First-principles data

crystal  symmetry  system  functional  remark  E_f [eV]
monoclinic Sr2LaRh  Cm, monoclinic  neutral point defect V_Rh, 36-atom supercell, elemental reference states  PET-OMAD-S (machine-learned potential)  -  0.9
hexagonal KLaO2  P63/mmc, hexagonal  neutral point defect V_K, 32-atom supercell, elemental reference states  r²SCAN+D4  -  3.8
tetragonal Sr2CaSbBr3  P4/mmm, tetragonal  neutral point defect Ca_Sr, 28-atom supercell, elemental reference states  PBEsol+D3(BJ)  doubtful: it includes the strain energy of another functional's geometry  0.3
triclinic In5AlP3As3  P1, triclinic  neutral point defect V_In (site 3 of 5), 24-atom supercell, elemental reference states  TM  doubtful: it includes the strain energy of another functional's geometry  3.7
orthorhombic K2CuBr3  Pnma, orthorhombic  neutral point defect V_Br (site 1 of 3), 48-atom supercell, elemental reference states  r2SCAN meta-GGA  -  4.0
tetragonal Hf2NbAg  P4/mmm, tetragonal  neutral point defect V_Nb, 32-atom supercell, elemental reference states  MACE-MPA-0 (machine-learned potential)  -  1.9
tetragonal WCr4  I4/m, tetragonal  neutral point defect O_i, in the tungsten-rich limit, using a cell of 25 atoms  DFT-LDA  doubtful: it includes the strain energy of another functional's geometry  -2.0
In4GaAl2As7  R3m  neutral Al-on-In antisite (site 4 of 4), 42-atom cell, from the pure elements  MS-B86bl  doubtful: it includes the strain energy of another functional's geometry  -0.8